DFT results

The (112̄1) surface of Mg₆GaGe₂ (No. 189) was studied in RPBE, where its adsorption energy of H by RPBE equals -0.26 eV.